* ZnWO4 [I41/a]: DFT-HSE06 theoretical direct gap Eg,dir 3.995 eV